First-principles data

formula  symmetry  case  theory  formation energy [eV per atom]  experimental value
calcium manganese iron phosphide (CaMn$_{3}$Fe$_{3}$P$_{4}$)  P$\bar{6}$m2, No. 187  -  DFT (r2SCAN)  -0.6  -
MgCrN2  R-3m  -  DFT (r2SCAN)  -0.8  -
bismuth trifluoride  Cmcm, No. 63  -  DFT (r2SCAN)  -2.6  BiF3 (phase not stated): formation enthalpy -909.2 kJ/mol (298.15 K)
Zr-In compound ZrIn$_{3}$  I4/mmm, No. 139  -  DFT (PBE)  -0.2  -
Mn$_{2}$BC$_{2}$  I4/mmm, No. 139  -  DFT (r2SCAN)  0.2  -
osmium  P6/mmm, No. 191  no spin  DFT (r2SCAN)  1.2  -
CmPt  Pm-3m  -  DFT (r2SCAN)  -1.1  -
Nb6RhGa  Pm-3  -  DFT (PBE)  -0.2  -